Task: estimate the r²SCAN result for Sn<sub>2</sub>In<sub>3</sub>PtY<sub>3</sub> (space group P-62m, No. 189).
Answer: avg. Bader vol. (Y) 17.5 Å³, avg. Bader vol. (Pt) 26.9 Å³, avg. Bader vol. (In) 23.7 Å³ and avg. Bader vol. (Sn) 34.4 Å³

Task: estimate the r²SCAN result for Bi<sub>3</sub>KO<sub>4</sub>Cl<sub>2</sub> (space group Amm2, No. 38).
Answer: avg. Bader vol. (K) 17.8 Å³, avg. Bader vol. (Bi) 20.7 Å³, avg. Bader vol. (O) 13.9 Å³ and avg. Bader vol. (Cl) 30.6 Å³

Task: estimate the r²SCAN result for ordered K<sub>1.5</sub>Na<sub>0.5</sub>PtO<sub>3</sub> (space group C2/m, No. 12).
Answer: avg. Bader vol. (K) 16.5 Å³, avg. Bader vol. (Na) 7.0 Å³, avg. Bader vol. (Pt) 13.7 Å³ and avg. Bader vol. (O) 12.4 Å³

Task: estimate the r²SCAN result for Zn<sub>6</sub>HfMg (space group Amm2, No. 38).
Answer: avg. Bader vol. (Mg) 6.0 Å³, avg. Bader vol. (Hf) 15.8 Å³ and avg. Bader vol. (Zn) 17.4 Å³